Re4S5SeTe2 (P3m1), at 2 GPa; PBE+D3(BJ) (remark: doubtful: a label or description may not fit the structure that was computed); mean distance from the Re site to its first shell of neighbours 2.401 Å